We ran GGA-PBE on Li4CuCoO4 [P2/m] and found that its magnetic moment is 0.20 Bohr magnetons per atom. We ran GGA-PBEsol on a two-dimensional (2D) nanosheet of MnCdCl4 (uniaxially strained in-plane by -2%, normal to a shortest lattice vector) and found that its magnetic moment is 0.83 Bohr magnetons per atom. We ran GGA-PBEsol on SnCdCu2O4 [P-3m1] ((10-10) plane strained biaxially by +0.5%) (remark: doubtful) and found that its magnetic moment is 0.07 Bohr magnetons per atom. We ran vdW-DF2 on CdMnTe2 [Cm] and found that its magnetic moment is 0.00 Bohr magnetons per atom. When Mn2SSe [P-6m2] (at p = 10 GPa) is calculated with GGA-PBE, the magnetic moment is 0.00 Bohr magnetons per atom. We ran GGA-PBE on Ni9La2Si6 [P6/mmm] and found that its magnetic moment is 0.00 Bohr magnetons per atom. We ran TPSS on VTaSe5 [I4mm] (at p = 1.5 GPa) and found that its magnetic moment is 0.13 Bohr magnetons per atom. We ran GGA-PBEsol on CrPrS3 [Pm-3m] and found that its magnetic moment is 0.00 Bohr magnetons per atom. When In2Ni4MnSc [R-3m] ((0001) plane strained biaxially by -0.75%) is calculated with GGA-PBE, the magnetic moment is 0.52 Bohr magnetons per atom. We ran GGA-PBEsol on MnCoCuPb [F-43m] and found that its magnetic moment is 0.99 Bohr magnetons per atom. When IrNi3 [Pmm2] is calculated with DFT-LDA, the magnetic moment is 0.32 Bohr magnetons per atom. When VFeNa2F7 [Ima2] is calculated with PBE+U, the magnetic moment is 0.18 Bohr magnetons per atom.